Calculated properties

TiCu2Al (Fm-3m), Re substituting for Cu, 12.5% Re by r2SCAN meta-GGA => lattice parameter along the a axis 6.012 Å, average distance from the dopant site to its 8 nearest neighbors 2.620 Å, ΔV_atom/V_atom 1.583 %
CrB-type GaSc by DFT (PBEsol) => formation energy from the elements -0.64 eV per atom
cubic AsNaSr (F-43m, No. 216), neutral V(Sr), supercell size: 24 atoms, reference: pure elements by DFT (PBEsol) => energy of formation 4.41 eV
orthorhombic germanium dioxide (GeO2) (Pna2_1, No. 33), (100) surface plane, slab thickness = 5.2 Å by r2SCAN+D3(BJ) (remark: doubtful: it includes the strain energy of another functional's geometry) => surface formation energy 0.74 J m⁻²
monoclinic BaO8Ru2(110) surface (C2/m, No. 12), slab thickness = 4.7 Å by HSE06 hybrid DFT (remark: doubtful: it includes the strain energy of another functional's geometry) => surface formation energy 0.01 J m⁻²
V7Ge (I4/mmm), neutral Ge vacancy, 32-atom cell, Ge-rich by OFR2 (remark: doubtful: it includes the strain energy of another functional's geometry) => energy of formation 4.00 eV
rhombohedral IGZO (InGaZnO4) (R3m, No. 160), Rh(In), 1 in every 4 substituted by DD-r2SCANH => calculated largest spacing between adjacent energy levels near the Fermi level 3.423 eV, calculated energy separation between the highest filled and lowest empty states 3.423 eV; vs lab value: undoped InGaZnO4 (R-3m): band gap 3.5 eV (single crystal)
Cu2Sb-type manganese aluminum germanide by DFT-LDA => mean density of states in a window of roughly ±0.4 eV centred on EF 0.614 states/eV per atom, spin polarisation near the Fermi level -44.07 %, maximum site-projected spin moment 1.666 μB; vs lab value: ordered moment 1.7 μB (Cu2Sb type, for Mn, M(I) site)
orthorhombic GeY (Pnma, No. 62), Al(Ge), 1 in every 16 substituted by DFT (PBEsol) => substitution energy E_sub 0.87 eV
Nb2C (P-3m1), Zr substituting for Nb, 1 in 18 by PET-OMat-S (machine-learned potential) => substitution energy E_sub -0.07 eV
Sc3RhAl3Sn2, (10-10) film, about 12 Å thick (on the ordered crystal's own axes) by HSE06 hybrid DFT => WF 3.74 eV
hexagonal Au2Ga2HfLa(11-20) surface (P-6m2, No. 187), slab thickness = 6.7 Å by r2SCAN+SOC => mean density of states in a window of roughly ±0.2 eV centred on EF 0.698 states/eV per atom
tetragonal B2Ir5Sc2V (P4/mbm, No. 127) by r2SCAN meta-GGA => mean density of states in a window of roughly ±0.4 eV centred on EF 0.334 states/eV per atom, spin polarisation near the Fermi level 51.18 %, maximum site-projected spin moment 1.194 μB
SrCaI4 (P2/m), Te substituting for I (next to 1 Ca and 2 Sr), 1 in 16 by DFT-LDA => substitution energy E_sub 3.00 eV
monoclinic As5Ga4In4P3 (Pm, No. 6), C(As) (site 3 of 5), 1 in every 10 substituted by DFT-LDA => calculated energy separation between the highest filled and lowest empty states 0.000 eV
orthorhombic Cs2MnO4Rb (Imm2, No. 44) by MACE-MPA-0 (machine-learned potential) (remark: without LO-TO splitting) => highest Γ-point phonon frequency 748 cm-1